ZrSnS2Se2 [P-3m1], point defect Al(Sn), 1 in 4 by PET-OMat-S+D3(BJ) (machine-learned potential) -> substitution energy -0.7 eV
Mo2Ru3Co3 [P-6m2], point defect Va(Mo)[0] (site 1 of 2), 24-atom cell, from the pure elements by SevenNet-0 (machine-learned potential) -> E_form 2.4 eV
Ca2Cu4AlGe3 [C222], Fe substituting for Cu (site 2 of 3), 1 in 12 by r2SCAN -> substitution energy 0.3 eV
HfAlC2 [P4/mmm], neutral Al-on-Hf antisite, 32-atom cell by r2SCAN -> electronic density of states near the Fermi level (within about 0.4 eV) 0.497 states/eV per atom
MgZnTe2 [Pnma], (001) surface, 11.5 Å film by N12-SX -> ionization potential (IP) 5.2 eV
RuIr3(11-20) [R-3m], 5.4 Å film by r2SCAN -> specific surface energy 3.1 J/m^2
CaFe4Al8 [I4/mmm] by PBEsol+DMFT -> maximum long-time d-shell magnetic moment in the paramagnetic phase 1.085 Bohr magnetons, maximum instantaneous local moment of a d shell 1.965 Bohr magnetons
In3Al3P5Sb [Pm], point defect Ga(In) (next to 4 P), 1 in 6 by HSE06 -> computed largest energy gap near the Fermi level 0.803 eV, computed HOMO-LUMO gap 0.803 eV
RbGaP [C2/m], (010) surface, 7.9 Å film by PBEsol -> ionization potential (IP) 2.5 eV
La2NbIr4Ge3 [P-4m2], point defect Va(Ge)[0] (4-fold site), 30-atom cell by r2SCAN -> average outward breathing displacement of the defect's nearest neighbours -0.046 Å, displacement d_max of the most displaced host atom 0.057 Å
CaMgAgAu4 [I-4m2] by r2SCAN -> D_calc 11.71 g cm⁻³, nearest-neighbor distance averaged over all atoms 2.817 Å, lattice parameter a 7.104 Å, unit cell dimension c 5.395 Å, average distance d_avg from Ag to the 10 nearest atoms 2.857 Å, average distance d_avg from Au to the 10 nearest atoms 2.939 Å
WRuNi2 [I4/mmm], (100) surface, 3.6 Å film by WC (remark: doubtful: it includes the strain energy of another functional's geometry) -> specific surface energy 3.1 J/m^2
Li2Ti6O13 (lithium hexatitanate) [C2/m], point defect Ta(Ti) (site 2 of 3), 1 in 12 by SevenNet-l3i5+D3(BJ) (machine-learned potential) -> substitution energy 0.7 eV
Zr2AuAl2 [C2/m] by mBEEF -> electronic density of states near the Fermi level (within about 0.4 eV) 0.593 states/eV per atom
Ca4Al3Si [Pmm2] by AM05 -> electronic density of states near the Fermi level (within about 0.4 eV) 0.624 states/eV per atom
Hf2PdSi2 [C2/m] by PBEsol -> formation enthalpy -0.9 eV per atom
TiMoNi2Al4 [Pmm2], neutral Ni vacancy (next to 6 Al, 4 Ni and 2 Ti), 32-atom cell, from the pure elements by AM05 (remark: doubtful: it includes the strain energy of another functional's geometry) -> E_form 1.5 eV
HfTiSe3Te [Pm], point defect Va(Hf)[0], 24-atom cell by r2SCAN (remark: doubtful: the cell, or its vacuum, may be too small for this result) -> electronic density of states near the Fermi level (within about 0.4 eV) 0.315 states/eV per atom
YPd6Sb4 [P-6m2], point defect Bi(Sb) (6-fold site), 1 in 12 by r2SCAN -> electronic density of states near the Fermi level (within about 0.4 eV) 0.423 states/eV per atom
Na2CN2 (sodium cyanamide) [C2/m], (100) facet, 11.8 Å film by sX-LDA -> conduction band minimum below the vacuum level 1.9 eV
Ag3AsS4 (silver thioarsenate) [I-42m] by HSE06 -> computed band gap 1.6 eV
Sn3Se4 [C2/m] by PBEsol -> electronic density of states near the Fermi level (within about 0.2 eV) 0.387 states/eV per atom
alpha-potassium octahydrotriborate, point defect C(B) (4-fold site), 1 in 12 by r2SCAN (remark: doubtful) -> computed largest energy gap near the Fermi level 2.854 eV
CoPtF6 [P-31c], point defect Cr(Co), 25% Cr by PBEsol+DMFT -> maximum long-time d-shell magnetic moment in the paramagnetic phase 2.965 Bohr magnetons, maximum instantaneous local moment of a d shell 3.059 Bohr magnetons